First-principles data

Formula & Space group & Case & Method & Result \\
\hline
zinc blende indium nitride & - & (110) in-plane biaxial strain of -4.5% & GFN1-xTB (tight binding) & lowest optical phonon at the zone centre (negative if imaginary) 437.3 cm⁻¹ \\
CuGeSb & P2$_1$3, #198 & - & hybrid DFT (HSE06) & lowest optical phonon at the zone centre (negative if imaginary) 29.71 cm⁻¹ \\
GaB$_2$N$_2$P & I$\bar{4}$m2, #119 & - & PBEsol+D3 & lowest optical phonon at the zone centre (negative if imaginary) 217.6 cm⁻¹ \\
InGa$_5$PBi$_5$ & P3m1, #156 & - & DFT (PBEsol) & lowest optical phonon at the zone centre (negative if imaginary) 17.67 cm⁻¹ \\
Zr$_2$CrN & R$\bar{3}$m, #166 & - & DFT (r2SCAN) & lowest optical phonon at the zone centre (negative if imaginary) 91.06 cm⁻¹ \\
tetragonal platinum(II) sulfide & - & (110) plane strained biaxially by -2.4%, remaining dimensions unchanged & optB86b-vdW & lowest optical phonon at the zone centre (negative if imaginary) 105.5 cm⁻¹ \\
ScPt$_2$Sn & P4/mmm, #123 & - & hybrid DFT (HSE06) & lowest optical phonon at the zone centre (negative if imaginary) -33.32 cm⁻¹ \\
Ag$_2$ZrCl$_6$ & R$\bar{3}$, #148 & (0001) plane strained biaxially by +2%, remaining dimensions unchanged & rVV10 & lowest optical phonon at the zone centre (negative if imaginary) 25.64 cm⁻¹ \\
graphite (carbon) & P6$_3$/mmc, #194 & uniaxial [1$\bar{1}$00] strain of -1% & rVV10 & lowest optical phonon at the zone centre (negative if imaginary) 54.39 cm⁻¹ \\
In$_3$AlSb$_2$As$_2$ & C2, #5 & at a pressure of 1 GPa & DFT (r2SCAN) & lowest optical phonon at the zone centre (negative if imaginary) 50.18 cm⁻¹ \\
Zr$_3$S$_4$Te$_2$ & P$\bar{3}$m1, #164 & (0001) in-plane biaxial strain of -1% & rVV10 & lowest optical phonon at the zone centre (negative if imaginary) 19.26 cm⁻¹ \\
dimolybdenum nitride & R$\bar{3}$m, #166 & - & hybrid DFT (HSE06) & lowest optical phonon at the zone centre (negative if imaginary) 131.4 cm⁻¹ \\
Y2Ir3Ga & R-3m & - & PET-OMat-S (machine-learned potential) & lowest optical phonon at the zone centre (negative if imaginary) 55.16 cm⁻¹ \\
AuTi$_{3}$N & Pm$\bar{3}$m & (001)-plane biaxial strain: +2% & PET-OMat-S (machine-learned potential) & lowest optical phonon at the zone centre (negative if imaginary) 116.0 cm⁻¹ \\
InGa$_6$P$_5$As$_2$ & R3m, #160 & -2.25% [11$\bar{2}$0] uniaxial strain, lateral dimensions fixed & DFT (r2SCAN) & lowest optical phonon at the zone centre (negative if imaginary) 35.45 cm⁻¹ \\
Cd3Mg2Te5 & R3m & - & DFT (r2SCAN) & lowest optical phonon at the zone centre (negative if imaginary) 22.18 cm⁻¹; mean lattice thermal conductivity at 300 K 5.284 W/(m K); lattice thermal conductivity across the c axis at 300 K 6.003 W/(m K); mean lattice thermal conductivity at 300 K with a single isotope of each element 5.405 W/(m K) \\